Computed values

rev-vdW-DF2 run on the reaction MoO2F2(g) + 3 CH3CH(CH3)OH(g) → Mo(s) + 3 CH3C(CH3)O(g) + 2 H2O(g) + 2 HF(g) (remark: this method missed its lab check, putting depositions too far uphill) finished: reaction energy (electronic) = 2.63 eV, Gibbs free energy change at 200 °C for gaseous reactants and products each at 1 bar = 0.14 eV, Gibbs free energy change at 300 °C for gaseous reactants and products each at 1 bar = -0.33 eV, Gibbs free energy change at 400 °C for gaseous reactants and products each at 1 bar = -0.80 eV
r2SCAN+rVV10//rev-vdW-DF2 run on reaction Rh(CH2CHCH2)3(g) + 9/2 N2H4(g) → Rh(s) + 6 HCN(g) + 15/2 H2(g) + 3/2 N2(g) + 3 CH4(g) (remark: this method missed its lab check, putting depositions too far uphill) finished: reaction energy (electronic) = 3.78 eV, Gibbs free energy change at 200 °C for gaseous reactants and products each at 1 bar = -6.75 eV, Gibbs free energy change at 300 °C for gaseous reactants and products each at 1 bar = -8.47 eV, Gibbs free energy change at 400 °C for gaseous reactants and products each at 1 bar = -10.21 eV
rev-vdW-DF2 run on reaction Ru(acac)2(CO)2(g) + 18 N2O(g) → Ru(s) + 12 CO2(g) + 7 H2(g) + 18 N2(g), acac: acetylacetonate (remark: this method missed its lab check, putting depositions too far uphill) finished: reaction energy (electronic) = -39.25 eV, Gibbs free energy change at 200 °C for gaseous reactants and products each at 1 bar = -53.19 eV, Gibbs free energy change at 300 °C for gaseous reactants and products each at 1 bar = -55.63 eV, Gibbs free energy change at 400 °C for gaseous reactants and products each at 1 bar = -58.13 eV
optB88-vdW//rev-vdW-DF2 run on reaction Ir(MeCp)(cod)(g) + 14 (CH3)2NNH2(g) → Ir(s) + 14 CH3NCH2(g) + 14 HCN(g) + 47/2 H2(g), cod: 1,5-cyclooctadiene (remark: this method missed its lab check, putting depositions too far uphill) finished: reaction energy (electronic) = 23.97 eV, Gibbs free energy change at 200 °C for gaseous reactants and products each at 1 bar = -8.50 eV, Gibbs free energy change at 300 °C for gaseous reactants and products each at 1 bar = -13.84 eV, Gibbs free energy change at 400 °C for gaseous reactants and products each at 1 bar = -19.25 eV